Computed values

According to PBEsol, the (100) surface of Z-phase TaCrN (P4/nmm) (4.5 Å film) (remark: doubtful) has a total magnetic moment per atom of 0.37 μB/atom.
At the PBEsol level, a (110)-oriented tetragonal CoRuHfSc surface (P4mm, no. 99) (thickness t = 8.9 Å) shows a total magnetic moment per atom of 0.00 μB/atom.
At the r2SCAN level, a (101)-oriented tetragonal Fe5Si surface (P4/mmm, no. 123) (thickness t = 10.6 Å) shows a total magnetic moment per atom of 2.14 μB/atom.
At the r2SCAN level, a (110)-oriented tetragonal NiCo4 surface (I4/m, no. 87) (thickness t = 7.7 Å) shows a total magnetic moment per atom of 1.66 μB/atom.
According to HISS, the (110) surface of FeCoNi4 (Pmm2) (4.0 Å film) has a total magnetic moment per atom of 1.46 μB/atom.
At the BEEF-vdW level, tetragonal Al3Co2Rh (P4/mmm, no. 123) shows a total magnetic moment per atom of 0.05 μB/atom.
At the PBEsol level, a (110)-cut slab of ZnIr4Fe (thickness ≈ 8 Å, Co substituted for the outermost Fe) shows a total magnetic moment per atom of 0.28 μB/atom.
At the HSE06 level, a (010)-oriented orthorhombic Ni5Fe surface (Cmmm, no. 65) (thickness t = 5.2 Å) shows a total magnetic moment per atom of 1.25 μB/atom.
According to PBEsol, a (100)-oriented orthorhombic VTiNb2O8 surface (Cmmm, no. 65) (thickness t = 9.9 Å) (remark: doubtful: the cell isn't fully relaxed) has a total magnetic moment per atom of 0.15 μB/atom.
At the PBEsol level, a (001)-oriented monoclinic PdPt2Fe3 surface (P2/m, no. 10) (thickness t = 13.0 Å) shows a total magnetic moment per atom of 1.64 μB/atom.
At the HSE06 level, a (100)-oriented tetragonal Al4Ni3Ti surface (I4/mmm, no. 139) (thickness t = 5.8 Å) shows a total magnetic moment per atom of 0.30 μB/atom.
At the PBEsol level, a (001)-oriented triclinic Ta2CuO6 surface (P-1, no. 2) (thickness t = 11.9 Å) (remark: not the ground state) shows a total magnetic moment per atom of 0.11 μB/atom.
At the r2SCAN level, a (100) film of NbFe4B2 (about 8 Å thick (on the ordered crystal's own axes), with Co for the outermost Fe) shows a total magnetic moment per atom of 1.15 μB/atom.
At the PBEsol level, tetragonal AlNiCo2 (I-4m2, no. 119) shows a total magnetic moment per atom of 0.65 μB/atom.
According to HSE03, a (010)-oriented monoclinic Cu3Ni2Pt surface (Cm, no. 8) (thickness t = 3.9 Å) (remark: doubtful) has a total magnetic moment per atom of 0.29 μB/atom.
According to LDA, a (110)-oriented tetragonal Co3Rh surface (P4/mmm, no. 123) (thickness t = 5.4 Å) has a total magnetic moment per atom of 1.44 μB/atom.
According to r2SCAN, a (100)-oriented tetragonal USbTe surface (P4/nmm, no. 129) (thickness t = 8.5 Å) has a total magnetic moment per atom of 0.87 μB/atom.
According to PBEsol, tetragonal ReCs2FBr5 (I4mm, no. 107) (remark: not the ground state) has a total magnetic moment per atom of 0.33 μB/atom.
At the SCAN+rVV10 level, the (100) surface of UCoP2 (P4/nmm) (7.3 Å film) (remark: doubtful) shows a total magnetic moment per atom of 0.44 μB/atom.
At the r2SCAN level, orthorhombic PbSn2Fe2V (Cmmm, no. 65) shows a total magnetic moment per atom of 1.08 μB/atom.
At the vdW-DF2 level, orthorhombic In2AgMnSe2S2 (Fmm2, no. 42) shows a total magnetic moment per atom of 0.53 μB/atom.
According to PBEsol, tetragonal Pu2O2ICl (P4mm, no. 99) has a total magnetic moment per atom of 1.67 μB/atom.
At the r2SCAN+rVV10 level, tetragonal HfFe2F8 (I-42m, no. 121) shows a total magnetic moment per atom of 0.73 μB/atom.
According to r2SCAN+rVV10, a (001)-oriented triclinic Cu5Pt4Co surface (P-1, no. 2) (thickness t = 11.3 Å) has a total magnetic moment per atom of 0.29 μB/atom.
According to PBEsol, orthorhombic Fe6Mn3Si2Ge (Immm, no. 71) has a total magnetic moment per atom of 0.75 μB/atom.
According to r2SCAN, orthorhombic Al2IrCoO8 (Immm, no. 71) has a total magnetic moment per atom of 0.16 μB/atom.
At the PBEsol level, a (001)-oriented tetragonal Co8W surface (I4/mmm, no. 139) (thickness t = 3.5 Å) shows a total magnetic moment per atom of 1.19 μB/atom.
At the HSE06 level, a (001)-oriented orthorhombic Co6Fe5Si surface (Immm, no. 71) (thickness t = 17.7 Å) shows a total magnetic moment per atom of 2.17 μB/atom.
At the r2SCAN level, a (110)-cut slab of GaFeV (thickness ≈ 10 Å, Zn substituted for the outermost Ga) (remark: doubtful) shows a total magnetic moment per atom of 0.06 μB/atom.
According to r2SCAN+rVV10, orthorhombic MnTeMoO6 (P2_12_12, no. 18) (remark: not the ground state) has a total magnetic moment per atom of 0.56 μB/atom.
According to HSE06+D3(BJ), a two-dimensional structure of orthorhombic GdTe3 (Cmcm, no. 63) (1-layer slab) has a total magnetic moment per atom of 1.75 μB/atom.
At the LDA level, a sheet of TlCrO2Cl2 (Pmm2) (1 layer) shows a total magnetic moment per atom of 0.50 μB/atom.